Calculations on electron self-trapping in orthorhombic WMoS4 (tungsten molybdenum sulfide) (Cmm2) with r2SCAN+rVV10 (remark: no self-trapped carrier was found) yield a polaron binding energy of 0.00 eV.

Calculations on electron self-trapping in tetragonal Cu2BiLaO2S2 (P4mm) with DFT (r2SCAN) (remark: no self-trapped carrier was found) yield a polaron binding energy of 0.00 eV.

With r2SCAN+rVV10, we obtain for a self-trapped electron in CdZnTe2 (P3m1) (remark: no self-trapped carrier was found) a polaron binding energy of 0.00 eV.

Calculations on a self-trapped hole (STH) in tetragonal ZnBr2 (zinc bromide) (I4_1/acd) with r2SCAN+rVV10 yield a polaron binding energy of 0.34 eV, a trap level above the valence band edge of 1.38 eV and a structural distortion energy ΔE_dist of 1.04 eV.